vdW-DF-C09 predicts that silicon phosphide (#166) has a bulk elastic modulus of 44 GPa.
rVV10 predicts that C8O4S2 (#58) has a bulk elastic modulus of 15 GPa.
PBEsol gives ZnPb3Te4 (#166) a bulk elastic modulus of 48 GPa.
r2SCAN predicts that AgPbTeF (#129) has a bulk elastic modulus of 56 GPa.